Simulation summary

hydroxylated wurtzite ZnO(0001) (5.6 bridging OH/nm²), surface Zn atom (bonded to 4 O; 1.3 Å below the adsorbate-free surface's top heavy atom) beside the adsorbed product of the step OH* + CF3COOH → O2CCF3* + H2O, at a coverage of 0.92/nm² by r2SCAN ΔSCF on r2SCAN+rVV10 geometries (remark: its lab check passed, but had no case like this; the slab has an unscreened polarization field; the product may have lower forms) -> final-state (screening) part of the Zn 2p3/2 shift (relative to the substrate's own line) 0.22 eV